First-principles data

SrAlSiH (space group P3m1); DFT-PBEsol; hole conductivity effective mass (directional harmonic mean): 0.499 m₀; Voigt–Reuss–Hill shear modulus: 43.29 GPa; E$_{VRH}$: 102.7 GPa; elastic stiffness coefficient c$_{11}$: 151.7 GPa; elastic stiffness coefficient c$_{12}$: 42.33 GPa
antimony thiophosphate (SbPS$_{4}$) (space group I-4); HSE06@PBE; calculated energy band gap: 1.0 eV
ordered Sc$_{0.5}$Al$_{0.5}$N (space group R-3m), under biaxial strain of +1.6% in the (0001) plane; DFT-PBEsol; strain perpendicular to the (0001) plane: -0.595 %
CaPd$_{2}$As$_{2}$ (space group I4/mmm), lattice parameters set to CaFe$_{2}$As$_{2}$ values; vdW-DF; calculated energy band gap: 0.0 eV [experiment: unstrained CaPd2As2 (ThCr2Si2 type, collapsed tetragonal, I4/mmm): band gap 0 eV (a metal, no gap)]